| formula | case | functional | result |
|---|---|---|---|
| alpha-aluminium oxide | Cl_O–Zn_Al complex, charge +1, spin 1/2, about C1 symmetry, nucleus: Al with 6 O at 1.85 to 1.96 Å, 1.96 Å from the atom with the most spin | DFT-HSE06 | ²⁷Al CQ 4.62 MHz; quadrupole asymmetry parameter 0.74; net spin within the atom's Voronoi cell -0.005 electrons; s contribution to the site's PAW-sphere spin magnetisation -0.002 electrons; atomic p spin population ρp (PAW sphere) -0.003 electrons; atomic d spin population ρd (PAW sphere) -0.001 electrons |
| AlN (aluminum nitride) | B_Al–Be_Al complex, charge 0, spin 1/2, about C1 symmetry, nucleus: Al with 4 N at 1.88 to 1.93 Å, 4.3 Å from the atom with the most spin | PBEsol on HSE06 geometries | ²⁷Al CQ 2.45 MHz; net spin within the atom's Voronoi cell 0.013 electrons |